HfZrSn2O8 in P-1, 1 + 1 superlattice
functional: r2SCAN
Zr–neighbour distance averaged over the 6 closest atoms: 2.104 angstrom